First-principles data

We ran DSH on LaLu3S8 (P1, No. 1) and found that its theoretical smallest direct gap is 3.394 eV.
We ran r²SCAN+D3(BJ)-ATM on In3O8ScZn2 (R-3m, No. 166) and found that its lowest optical phonon at the zone centre (negative if imaginary) is 78.25 cm⁻¹, its mean electronic relative permittivity is 4.143 and its long-wavelength refractive index (mean over directions) is 2.035.
We ran DFT-PBEsol on GaAl2P3 (Imm2) and found that its formation energy is -0.51 eV per atom.
We ran SG4 on Cl5Fr2OW (I4mm, No. 107) (+2% biaxial strain in the (001) plane) and found that its volume is 31.9 Å³ per atom.
We ran DFT-PBEsol on CsCl-type LaTl and found that its density of states within about 0.4 eV of the Fermi level is 0.893 states/eV per atom.
When Br4Cs4FrH (I4/m, No. 87) is calculated with DFT-HSE06, the theoretical smallest direct gap is 4.100 eV.
We ran DFT-PBEsol on FLaO3Se (P-1, No. 2) (-1.5% uniaxial strain along [001]) and found that its lowest optical phonon at the zone centre (negative if imaginary) is 30.75 cm⁻¹, its mean electronic relative permittivity is 3.012 and its long-wavelength refractive index (mean over directions) is 1.736.
We ran DFT-PBEsol on PbHg2ZnTeS3 (Pmm2) (remark: doubtful) and found that its mean electronic relative permittivity is 8.915 and its long-wavelength refractive index (mean over directions) is 2.986.
When BaFe2O6 (P-31m, No. 162) is calculated with DFT-HSE06 (remark: not the ground state), the formation energy is -1.44 eV per atom.
We ran PET-OMAD-S (machine-learned potential) on AuK3SSe (R3c, No. 161) and found that its volume is 32.4 Å³ per atom.
When CdTe7Zn6 (R3m, No. 160) is calculated with DFT-PBEsol, the hole mass (harmonic mean over directions) is 0.263 m_e, the shear modulus (Hill average) is 22.05 GPa, the Young's modulus (Hill average) is 57.46 GPa, the elastic constant C11 is 82.13 GPa and the elastic constant C12 is 33.19 GPa.
We ran DFT-r2SCAN on AlB2-type B2Cr (+2.25% biaxial strain in the (11-20) plane) (remark: without LO-TO splitting) and found that its highest zone-center phonon frequency is 888 cm⁻¹.